{"formula": "Ag1 Ra1", "sg": "No. 63", "xc": "DFT-r2SCAN", "magnetization M [μB per atom]": 0.00}
{"formula": "Mg4 Se1 Te3", "sg": "No. 115", "xc": "DFT-HSE06", "calculated band gap E_g [eV]": 3.06}
{"formula": "In18O19", "sg": "Imm2", "case": "(310) surface", "xc": "DFT-r2SCAN", "E_surf [J/m^2]": 0.65}
{"formula": "Ag1 B1 S2", "sg": "No. 122", "xc": "r2SCAN, of the electrons alone, at long wavelengths", "birefringence Δn": 0.121, "real part of the refractive index": 2.653}
{"formula": "orthorhombic LaScO3", "sg": "No. 62", "xc": "DFT-r2SCAN", "modulus of rigidity [GPa]": 86, "Young's modulus [GPa]": 221}
{"formula": "AlSiCN", "sg": "Pmc21", "xc": "DFT-r2SCAN", "K_0 [GPa]": 219}
{"formula": "V3MoN4", "sg": "Fmm2", "xc": "DFT-r2SCAN", "modulus of rigidity [GPa]": 270, "Young's modulus [GPa]": 648}
{"formula": "Ag3 Ga7 Ge36 Sr8", "sg": "No. 146", "case": "temperature: 300", "xc": "Boltzmann equation in PET-MAD, on a structure that the potential relaxed and DFT didn't", "wave-like tunneling fraction of κ_L at 300 K from the Boltzmann transport equation with a machine learning potential [%]": 60.13, "4ph share of the total scattering rate of heat-carrying phonons at 300 K (phonon BTE with an ML potential) [%]": 7.0, "phonon mean-free-path at a normalised accumulated thermal conductivity of 0.5 at 300 K (Peierls–Boltzmann equation, ML interatomic potential) [nm]": 2.9, "lattice contribution to the a-axis thermal conductivity at 300 K (MLFF + BTE) [W m-1 K-1]": 0.38, "lattice thermal conductivity along the b axis at 300 K from the Boltzmann transport equation with a machine-learning potential [W m-1 K-1]": 0.38, "c-axis lattice thermal conductivity at 300 K from the Boltzmann transport equation with a machine-learned potential [W m-1 K-1]": 0.39}
{"formula": "Ag1 Ca2 O3", "sg": "No. 2", "xc": "DFT-r2SCAN", "high-frequency dielectric constant ε_∞": 11.02, "frequency of the lowest Γ-point optical mode [1/cm]": 87, "highest phonon frequency at Γ with the non-analytical term correction [1/cm]": 583}
{"formula": "CuPt-ordered GaAlAs2", "sg": "No. 160", "xc": "DFT-r2SCAN", "magnetization M [μB per atom]": 0.00}
{"formula": "Nb3 O6 Ti1", "sg": "No. 148", "xc": "DFT-HSE06", "calculated direct gap E_g^dir [eV]": 1.54}
{"formula": "Pb1 Pt1 Se3", "sg": "No. 148", "xc": "r2SCAN+rVV10", "modulus of rigidity [GPa]": 18, "Young's modulus [GPa]": 48}
{"formula": "Sc7O8", "sg": "Fm-3m", "case": "spin-orbit: if heavy", "xc": "linear response in r2SCAN", "electron-phonon interaction constant λ": 0.56}
{"formula": "F2 V1", "sg": "No. 164", "case": "scheme: MBD-FI, parts: layers", "xc": "HSE06 without dispersion (on r2SCAN+U+rVV10's structures)", "HSE06 exfoliation energy without dispersion correction [meV Å⁻²]": -4.6}
{"formula": "Ga1 Na1 Te2", "sg": "No. 36", "xc": "r2SCAN, for one domain at 0 K", "abs(d_33) [pC/N]": 17.8}
{"formula": "B1 N1 Ta2", "sg": "No. 63", "xc": "DFT-r2SCAN", "magnetization M [μB per atom]": 0.00}
{"formula": "AcBr3", "sg": "R-3c", "xc": "DFT-r2SCAN", "electron DOS mass [m0]": 1.88, "DOS effective mass m_d* for holes [m0]": 15.29, "minimum energy separation to the next conduction band for states near the CBM [eV]": 0.15, "m*_e along the lightest axis [m0]": 0.89, "m*_e along the heaviest axis [m0]": 1.00, "energy separation between the CBM and the opposite-spin conduction band edge [eV]": 0.00}
{"formula": "As2 Se3", "sg": "No. 4", "xc": "r2SCAN+rVV10", "modulus of rigidity [GPa]": 9, "Young's modulus [GPa]": 24, "experimental value": "As2 Se3 (amorphous): shear modulus 8 GPa; As2 Se3 (amorphous, glass): Young's modulus 18.3 GPa"}
{"formula": "Bi1 Ca2", "sg": "No. 139", "xc": "r2SCAN+rVV10", "magnetization M [μB per atom]": 0.00}
{"formula": "S5 Sb2", "sg": "No. 18", "xc": "r2SCAN+rVV10", "mass density [g/cm^3]": 3.40, "energy above the lowest-energy combination of other phases [meV atom⁻¹]": 68, "cohesive energy per atom [eV per atom]": 3.16, "experimental value": "S5 Sb2 (amorphous): density 4.12 g/cm³"}
{"formula": "RuIrSb5Te", "sg": "C2/m", "xc": "DFT-r2SCAN", "magnetization M [μB per atom]": 0.00}
{"formula": "Rb2HgGe", "sg": "Cmcm", "case": "(310) surface", "xc": "DFT-r2SCAN", "remark": "perhaps lowered by a distortion", "E_surf [J/m^2]": 0.34}
{"formula": "GaSiCN", "sg": "P3m1", "xc": "DFT-HSE06", "volume [A^3/atom]": 10.7}
{"formula": "S2 Te1", "sg": "No. 166", "case": "(0001) facet", "xc": "r2SCAN+D4", "IP [eV]": 6.14}